Compound & Space group & Case & Method & Result \\
\hline
HfTaS2Te2 & P2/m & - & r²SCAN+rVV10 & DOS near E_F (about ±0.2 eV) 0.444 states/eV per atom \\
BaCu2As2 (101) surface & I4/mmm, tetragonal & 7.9 Å film & DFT-PBE & electron work function 4.3 eV \\
TiTaAl4 & Amm2, orthorhombic & - & DFT (LDA) & atomic volume 15 Å3/atom \\
Ga5AlN6 & P31m, trigonal & C incorporated on the N sublattice (CN) (site 3 of 3), 5.56% C & mBJ & total spin magnetic moment of the cell 1 μ_B; maximum local spin moment 0.314 μ_B \\